At the DD-r2SCANH with spin-orbit coupling level, BeCaO5Y2 (No. 62) shows a calculated energy band gap of 5.83 eV.

According to HSE06 hybrid DFT, CuGeON (Pmc21) has a calculated energy band gap of 2.33 eV.

According to HSE06 hybrid DFT, In2S3Si (No. 2) has a calculated energy band gap of 1.80 eV.

At the HSE06 hybrid DFT level, Ac2InTe (No. 63) shows a calculated energy band gap of 0.00 eV.

At the r2SCAN+rVV10 level, AgGaS3Zn (No. 8) shows a calculated energy band gap of 1.28 eV.

At the QSGW level, zincblende magnesium oxide shows a calculated energy band gap of 8.44 eV. Experiment gives MgO (Fm-3m) a band gap of 7.77 eV.

At the DD-r2SCANH with spin-orbit coupling level, zircon-type lutetium orthovanadate shows a calculated energy band gap of 5.45 eV. Experiment gives it a band gap of 3.8 eV (single crystal).

At the HSE06 hybrid DFT level, BiFeSe5Sr2 (No. 62) shows a calculated energy band gap of 1.60 eV.

According to r2SCAN meta-GGA, La7TiNb24O72 (P1) has a calculated energy band gap of 0.00 eV.

According to HSE06 hybrid DFT, Ca5CdO6 (No. 12) has a calculated energy band gap of 4.75 eV.

At the r2SCAN meta-GGA level, Cu2GaInSe4 (No. 82) shows a calculated energy band gap of 0.30 eV.

At the DFT (PBEsol) level, antiperovskite CSc3Sn shows a calculated energy band gap of 0.00 eV.

At the HSEsol level, Tl24PbZn7Cl40 (I-4m2) shows a calculated energy band gap of 3.76 eV.

According to r2SCANh, In2AsS (P4/mmm) has a calculated energy band gap of 0.00 eV.

According to r2SCAN meta-GGA, 2H-LiNbS2 has a calculated energy band gap of 0.82 eV.

According to r2SCAN meta-GGA, wurtsalt ZnZrN2 (P3m1) has a calculated energy band gap of 2.48 eV.

According to HSE06 hybrid DFT, BiNb3O9 (No. 11) has a calculated energy band gap of 3.42 eV.

At the HSE06 hybrid DFT level, Sn15CH64 (P1) shows a calculated energy band gap of 6.16 eV.

According to DD-r2SCANH with spin-orbit coupling, S2Sc2Te (No. 71) has a calculated energy band gap of 1.55 eV.

According to HSE06 hybrid DFT, AgGaMg2Se4 (No. 31) has a calculated energy band gap of 2.55 eV.

According to GW (G0W0 from r2SCAN), BaPtTeO6 (P312) (start: r²SCAN) has a calculated energy band gap of 4.45 eV.

According to HSE06 hybrid DFT, Cu24MnSn3W4S32 (I-42m) has a calculated energy band gap of 0.23 eV.

According to HSE06 hybrid DFT, Cd2Mg3Te5 (No. 160) has a calculated energy band gap of 2.23 eV.

According to r2SCAN meta-GGA, Ag8Al7InS16 (No. 82) has a calculated energy band gap of 2.22 eV.

According to r2SCAN meta-GGA, CaCuIn3 (No. 62) has a calculated energy band gap of 0.00 eV.

At the HSE06 hybrid DFT level, hexagonal perovskite Ba3MgO9Sb2 shows a calculated energy band gap of 4.93 eV.

According to r2SCAN meta-GGA, Zr3AsTe3 (P63/m) has a calculated energy band gap of 0.00 eV.

According to r2SCAN meta-GGA, Hg3Mg8PdS12 (No. 1) has a calculated energy band gap of 0.64 eV.

At the DD-r2SCANH with spin-orbit coupling level, chalcopyrite Sb2SiZn shows a calculated energy band gap of 0.91 eV.

According to r2SCAN+rVV10, AlGa3Sb4 (No. 215) has a calculated energy band gap of 0.72 eV.

At the HSE06 hybrid DFT level, Fe(CH6N4S)2(SCN)2 (P-1) shows a calculated energy band gap of 3.90 eV.

According to HSE06 hybrid DFT, Pb3SnTe4 (No. 166) has a calculated energy band gap of 0.89 eV.